At the LAK on r2SCAN geometries level, a Zn atom (bonded to 4 O at 1.92 to 1.99 Å) in amorphous indium gallium zinc oxide with an atomic ratio of In:Ga:Zn = 1:2:1 (defect-free, melt-quenched sample 5) (remark: such values missed their lab check; a learned potential made the glass) shows a ⁶⁷Zn NMR quadrupolar coupling parameter C_Q of 17.6 MHz.